Calculated properties

Formula  Space group  System  Functional  Result
CsReO4  I41/a  -  r2SCAN  net magnetic moment 0.00 μB per atom
LuNiSi2  Cmcm, #63  -  r2SCAN  spin polarisation of the current, negative for the minority spin 0.00 %; lowest plasma frequency of any direction 4.01 eV; highest plasma frequency of any direction 5.28 eV; resistivity times mean free path 14.6 10⁻¹⁶ Ω m²; resistivity times mean free path, along the best axis 12.5 10⁻¹⁶ Ω m²; resistivity times mean free path, along the worst axis 20.1 10⁻¹⁶ Ω m²
YCuSi2  Cmcm, #63  (131) surface  r2SCAN  surface energy 1.14 J/m²
MgIn2Ge2  P4/mbm, #127  (111) surface  r2SCAN+rVV10  surface energy 0.51 J/m²
CaCu4As2  R-3m, #166  -  rev-vdW-DF2  density 6.62 g/cm³; energy above competing phases 18 meV/atom; states at Fermi level 0.19 per eV per atom
CaCuGa4  Cmcm, #63  (130) surface  r2SCAN  work function 4.24 eV
As2TeSe2  C2/m, #12  -  strained cells' levels (r2SCAN, without spin-orbit coupling)  holes' deformation potential 2.2 eV
LiLuO2  I41/amd, #141  -  r2SCAN  volume 11.8 Å³ per atom